DFT results

Formula; Symmetry; Functional; Computed bandgap energy [eV]
Ba2N2Te; C2/m; DFT-HSE06; 0.00